First-principles data

crystal & space group & case & theory & result \\
\hline
TaHfN$_{3}$ & Ibca & - & r2SCAN & modulus of elasticity in shear 125 GPa; elastic modulus 325 GPa \\
Ta3Au2C2 & R-3m & - & r2SCAN & fully quasi-harmonic mean linear thermal expansivity at T = 300 K computed with r2SCAN 8.1 ×10⁻⁶ K⁻¹; percentage of the positive CTE contribution offset by negative-Grüneisen modes at 300 K (r2SCAN) 0.00 %; lowest principal thermal expansivity at 300 K from r²SCAN 2.3 ×10⁻⁶ K⁻¹; largest principal thermal expansion coefficient at 300 K calculated with r2SCAN 17.9 ×10⁻⁶ K⁻¹ \\
CdHg$_{14}$Te$_{15}$ & Pm & - & r²SCAN+rVV10 & density 6.92 g/cm3; signed distance to the hull of all other phases (positive above) 50 meV atom⁻¹; atomisation energy per atom 1.78 eV per atom; total DOS at the Fermi energy 0.01 per eV per atom \\
Pt$_{7}$Ni$_{2}$(109) & I4/mmm & - & r2SCAN & work function Φ 5.4 eV \\
In$_{3}$Se$_{4}$S & R$\bar{3}$m & - & r²SCAN+rVV10 & compression modulus 32 GPa \\
rubidium niobate & P$\bar{1}$ & - & r2SCAN & total magnetic moment per atom 0.0 Bohr magnetons per atom \\
Y$_{2}$Cu$_{2}$O$_{3}$HSeS(0001) & R$\bar{3}$m & - & r²SCAN+rVV10 & work function Φ 1.4 eV \\
Fe2Pd5 & C2/c & - & r2SCAN & total magnetic moment per atom 1.2 Bohr magnetons per atom \\
GeSi$_{35}$C$_{36}$ & P3m1 & - & r2SCAN & ΔE$_{f}$ -0.3 eV per atom \\
stannous sulfate & Pnma & - & HSE06 & calculated bandgap 5.6 eV \\
In$_{2}$Ni & I4/mcm & - & r2SCAN & ΔE$_{f}$ -0.1 eV per atom \\
ZnMgO$_{2}$(201) & P2/m & - & r2SCAN & E$_{surf}$ 0.7 J/m^2 \\
Zr$_{3}$HfSr$_{2}$Ba$_{2}$O$_{12}$ & P2$_{1}$/c & V$_{O}$ & the study of a defect (r²SCAN, against HSE06's band edges) & formation energy of V_O at midgap in the O-poor limit -2.03 eV \\
gallium(III) telluride & Cc & - & a search for surface states (r²SCAN) & calculated extension of empty surface states into the gap from the conduction band edge 0.19 eV; calculated energy by which filled surface states extend into the bandgap 0.00 eV; calculated portion of the bandgap spanned by surface states 0.19 eV \\
ScCoGa5 & P4/mmm & - & r2SCAN & average volume per atom 16 Å^3/atom \\
CaPbBi2Te5 & P3m1 & - & r2SCAN & density 6.75 g/cm3; signed distance to the hull of all other phases (positive above) 185 meV atom⁻¹; atomisation energy per atom 2.82 eV per atom; total DOS at the Fermi energy 0.15 per eV per atom \\
Ca$_{2}$SrGeI$_{2}$ & C2 & - & r²SCAN+rVV10 & ΔE$_{f}$ -1.3 eV per atom \\
Mo2Zn3Ge & P4132 & - & r2SCAN & ΔE$_{f}$ 0.1 eV per atom \\
Y5As4Te & Immm & neutral Te vacancy & r²SCAN+rVV10 & M$_{tot}$(with vacancy) − M$_{tot}$(pristine) 0.00 μB \\
MgK$_{4}$S$_{3}$ & P$\bar{1}$ & - & HSE06 & calculated minimum direct band gap 3.75 eV \\
BiB3O6 & Pca21 & - & r2SCAN & electron effective mass 1.89 m₀ \\
Al$_{2}$BaSb$_{2}$ & P6$_{3}$/mmc & - & r²SCAN+rVV10 & total magnetic moment per atom 0.0 Bohr magnetons per atom \\
Ta$_{2}$MgO$_{4}$(110) & Pnnm & - & r2SCAN & E$_{surf}$ 1.9 J/m^2 \\
SnHf$_{3}$NaB$_{5}$ & P$\bar{3}$m1 & - & r2SCAN & mean surface energy of the equilibrium morphology 0.75 J/m^2; percentage area of the main crystallographic form in the equilibrium habit 77 %; elongation of the Wulff shape 1 \\